{"compound": "Pt7ZnSi2", "space_group": "I4/mmm, no. 139", "method": "HSE06 hybrid DFT", "remark": "doubtful: it includes the strain energy of another functional's geometry", "formation energy [eV per atom]": -0.73}
{"compound": "In2Ga2AsSb3", "space_group": "P3m1, no. 156", "method": "MACE-MPA-0 (machine-learned potential)", "formation energy [eV per atom]": -0.13}
{"compound": "Zr6ZnSb2", "space_group": "P-62m, no. 189", "method": "PET-OMAD-S (machine-learned potential)", "formation energy [eV per atom]": -0.56}
{"compound": "FeCo6Ni5", "space_group": "Immm", "method": "r2SCAN meta-GGA", "formation energy [eV per atom]": -0.03}